Calculated properties

Formula, System, Method, Remark, Distance between W and the closest atom [angstrom]
W interstitial in a-GeSe, "charge state +1, averaged over the lowest-energy site in each cell", DFT-r2SCAN, this method missed its lab check; a learned potential made the glass, 2.49